{"formula": "a-Te0.625Sb0.336Ag0.039", "xc": "r2SCAN+rVV10", "remark": "a learned potential made the glass", "harmonic heat capacity (100 K) [J/(g K)]": 0.170, "harmonic heat capacity (150 K) [J/(g K)]": 0.185, "harmonic heat capacity (200 K) [J/(g K)]": 0.191, "harmonic heat capacity (250 K) [J/(g K)]": 0.194, "harmonic heat capacity (300 K) [J/(g K)]": 0.196, "harmonic heat capacity (400 K) [J/(g K)]": 0.197}
{"formula": "amorphous Hf45Al26Nb23Si6 oxide", "xc": "DFT (r2SCAN)", "remark": "a learned potential made the glass", "static dielectric constant": 15.764}
{"formula": "amorphous Ge6S57Se37", "xc": "r2SCAN+rVV10", "remark": "a learned potential made the glass", "density [g/cm³]": 2.97}
{"formula": "a-Si0.58Ge0.3Zr0.12Ox", "xc": "r2SCAN+rVV10", "remark": "a learned potential made the glass; the cells have voids", "density [g/cm³]": 2.98}
{"formula": "amorphous Si62B31Al7 oxynitride with 62% N", "xc": "r2SCAN+rVV10", "remark": "a learned potential made the glass", "longitudinal speed of sound [km/s]": 8.30, "transverse speed of sound [km/s]": 4.77}
{"formula": "amorphous Si44H33N23 at 2.417 g/cm³", "xc": "r2SCAN+rVV10", "remark": "a learned potential made the glass", "harmonic heat capacity (100 K) [J/(g K)]": 0.252, "harmonic heat capacity (150 K) [J/(g K)]": 0.423, "harmonic heat capacity (200 K) [J/(g K)]": 0.579, "harmonic heat capacity (250 K) [J/(g K)]": 0.715, "harmonic heat capacity (300 K) [J/(g K)]": 0.829, "harmonic heat capacity (400 K) [J/(g K)]": 1.00}
{"formula": "amorphous Si47La36Y17 oxide", "xc": "a learned potential", "density [g/cm³]": 4.467, "number density [atoms/nm³]": 69.338, "mean coordination of the cations": 5.670}
{"formula": "a-In0.7Si0.21Zn0.09O1.56", "xc": "r2SCAN+rVV10", "remark": "a learned potential made the glass", "density [g/cm³]": 5.91}
{"formula": "amorphous silicon aluminum oxynitride (Si0.87Al0.13O0.175N1.173)", "xc": "r2SCAN+rVV10", "remark": "a learned potential made the glass", "Cahill-Pohl minimum thermal conductivity at 300 K [W/(m K)]": 1.6, "Cahill-Pohl minimum thermal conductivity at high temperature [W/(m K)]": 2.4, "longitudinal speed of sound [km/s]": 9.74, "transverse speed of sound [km/s]": 5.61}
{"formula": "amorphous Si39Ti31Nb30 oxide", "xc": "r2SCAN+rVV10", "remark": "a learned potential made the glass", "harmonic heat capacity (500 K) [J/(g K)]": 0.747, "harmonic heat capacity (600 K) [J/(g K)]": 0.783}
{"formula": "amorphous Ge26S58Te16", "xc": "r2SCAN+rVV10", "remark": "a learned potential made the glass; this method failed its lab check; its conductivities tend to be low", "Allen-Feldman thermal conductivity (600 K) [W/(m K)]": 0.176}
{"formula": "a-Ge0.5Se0.29Te0.21", "xc": "r2SCAN+rVV10", "remark": "a learned potential made the glass; this method failed its lab check; its conductivities tend to be low", "Allen-Feldman thermal conductivity at 300 K [W/(m K)]": 0.185, "thermal diffusivity at 300 K [mm²/s]": 0.130}